crystal	method	distance to the nearest Cu atom (at its lowest site) [Å]	height above the clean surface's outermost atom (at its lowest site) [Å]	Bader charge (at its lowest site) [e]	magnitude of its Hirshfeld spin moment (at its lowest site) [μB]
B/Cu(111) (single adatom)	r2SCAN+rVV10	1.86	1.00	-0.08	0.00